Calculated properties

Compound	Space group	System	Theory	Result
AgAlGeSe4	I-4	at 300 K	r²SCAN+rVV10	frequency below which heat is carried in 100 nm grains (50%) 33 cm-1; frequency below which heat is carried in 100 nm grains (90%) 93 cm-1
orthorhombic scandium niobium oxide (ScNbO₄)	Pnc2	-	r2SCAN meta-GGA	largest shear thickness coupling k2 24.3 %; largest clamped film e31f 2.17 C/m²; largest harvesting figure 18.8 GPa
Sr6TaO8	Fm-3m	-	r2SCAN meta-GGA	rms displacement along one axis at 298 K (Sr) 0.098 Å; rms displacement along one axis at 298 K (Ta) 0.065 Å; rms displacement along one axis at 298 K (O) 0.093 Å
SrMg2Bi2	P-3m1	at 300 K	r²SCAN+rVV10	lattice thermal conductivity (a) 5.7 W/(m K); lattice thermal conductivity (b) 5.7 W/(m K); lattice thermal conductivity (c) 5.6 W/(m K)